Simulation summary

PET-OMat-S (machine-learned potential) predicts that HfTiCo₂Pd₂In₂ (P4mm) ((1,1) superlattice) has a bulk modulus of 141 GPa.